Computed values

MACE-MPA-0 (machine-learned potential) run on orthorhombic VFeO₄ [#65] (remark: without LO-TO splitting) finished: highest zone-center phonon frequency = 683 cm⁻¹
DFT-PBEsol run on AgCuO [Cmme], +1% uniaxial strain along [001] finished: energy relative to the unstrained cell = -0.007 meV/atom, uniaxial stress, positive in tension = 0.079 GPa
DFT-PBEsol run on Ga2PSb [P3m1] finished: formation energy = -0.17 eV per atom
HSE03 run on HgPbSe₂, ultrathin sheet finished: calculated smallest direct gap = 0.896 eV